Computed values

[DFT-r2SCAN] PbHg2Sc3Hf3N5 (P3m1, #156): formation energy per atom = -1.52 eV/atom
[r²SCAN+rVV10] NaLi10Ca4NbSi4S20 (I222): formation energy per atom = -1.48 eV/atom
[DFT-r2SCAN] TiB3O6 (C2/c, #15): formation energy per atom = -2.52 eV/atom
[DFT-HSE06] chalcopyrite ZnSiP2 (I-42d): formation energy per atom = -0.39 eV/atom; vs experiment: formation enthalpy -123.9 kJ/mol, or -0.321 eV/atom